Computed values

crystal & space group & system & method & remark & result \\
\hline
In4Ga3P6Sb & R3m & - & r2SCAN+SOC & - & computed electronic band gap 0.00 eV \\
Pt$_{2}$RuTi$_{3}$Si$_{3}$ & P3m1, #156 & - & DFT (LDA) & doubtful: the average over energy may be far from the value at the Fermi level itself, and can even change the other way & density of electronic states g(E) within roughly 0.2 eV on either side of the Fermi level 0.564 states/eV per atom \\
carbon bisulfide (CS$_{2}$) & Pbcn, #60 & - & r2SCAN+rVV10 & - & harmonic average of the effective mass of holes over crystal directions 1.428 m_e \\
C$_{18}$H$_{8}$N$_{4}$Te$_{2}$ & C2/m, #12 & at 1 GPa & HSE06+D3(BJ) & - & density of electronic states g(E) within roughly 0.4 eV on either side of the Fermi level 0.062 states/eV per atom \\
W$_{3}$Mo$_{5}$Nb & Imm2, #44 & - & PET-OMat-S (machine-learned potential) & - & formation energy -0.04 eV/atom \\
Al$_{5}$PSb$_{4}$ & R3m, #160 & +0.5% biaxial strain in the (0001) plane & hybrid DFT (HSE06) & - & ε$_{⊥}$ (normal to the (0001) plane) -0.256 % \\
Bi$_{2}$YbO$_{4}$I & P4/mmm, #123 & - & DFT-PBEsol & - & K$_{0}$ 57 GPa \\
MgHF & Cmmm, #65 & - & DFT (r2SCAN) & - & average volume per atom 10.4 A^3/atom \\